Sc4SnTe3 (space group Pm-3m, no. 221)
functional: MACE-MPA-0 (machine-learned potential)
arithmetic mean of the Voigt and Reuss shear moduli: 34.43 GPa
isotropic Young's modulus in the Voigt–Reuss–Hill (VRH) scheme: 86.16 GPa
C11: 141.7 GPa
C12: 15.77 GPa
C44: 22.43 GPa
Poisson's ratio ν_H in the Hill approximation: 0.251

Ca5Ga2As4 (space group Cmce, no. 64)
functional: PET-OMat-S (machine-learned potential)
remark: without LO-TO splitting
highest phonon wavenumber at q = 0 (without LO–TO splitting): 247 cm-1

BaCaMg4As4 (space group Cmmm, no. 65)
functional: GGA-PBEsol
heat of formation: -0.83 eV/atom

Co2Fe5Pd (space group Imm2, no. 44)
functional: SevenNet-0 (machine-learned potential)
arithmetic mean of the Voigt and Reuss shear moduli: 62.09 GPa
isotropic Young's modulus in the Voigt–Reuss–Hill (VRH) scheme: 158.7 GPa
Poisson's ratio ν_H in the Hill approximation: 0.278
longitudinal wave velocity of the polycrystalline aggregate: 4.771 km/s
speed of sound (shear waves, polycrystal): 2.647 km/s
Debye temperature from elastic constants: 385.6 K

Ta2MoGe2Si4 (space group C2, no. 5), under an applied pressure of 6 GPa
functional: WC
density of states N(E) averaged over approximately E_F ± 0.2 eV: 0.314 states/eV per atom

Mn3PtN (space group P-4m2, no. 115)
functional: HSE
remark: doubtful: it includes the strain energy of another functional's geometry
heat of formation: -0.42 eV/atom

B8 barium oxide, under an applied pressure of 12 GPa
functional: HSE
atomic volume: 18.0 Å^3/atom

FeMoSe4 (space group P2/c, no. 13)
functional: GGA-PBEsol
Debye temperature from elastic constants: 411.2 K

LiCoC4O4 (space group I-4m2, no. 119)
functional: HSE
theoretical bandgap: 4.48 eV

W2V2S5Te3 (space group Pm, no. 6), biaxially strained by -1.5% in the (100) plane
functional: PBEsol+DMFT
highest long-lived on-site d-electron moment in the paramagnetic (PM) phase: 0.438 μB
largest instantaneous d-shell magnetic moment: 1.882 μB
quasiparticle mass enhancement: 1.253

Pt2CoPdNi4Si4 (space group Pmm2, no. 25)
functional: r²SCAN
density of states N(E) averaged over approximately E_F ± 0.4 eV: 0.333 states/eV per atom
energy difference ΔE with respect to the I4mm ordered configuration: -8.639 meV atom⁻¹

V2OH2F2 (space group C2/c, no. 15), under +1.2% shear between [010] and [001]
functional: r²SCAN
magnetic moment per atom: 0.57 μB/atom